HSE06 at r²SCAN's lattice gives the F-Al pair (F_O–Al_Y) in cubic Y2O3 (charge state -1, C1 symmetry) (remark: the structure may be metastable in r2SCAN) a mean separation of the defect's aluminum atom from 3 neighbouring oxygen atoms of 1.841 Å and a mean separation of the defect's fluorine atom from 2 neighbouring yttrium atoms of 2.270 Å.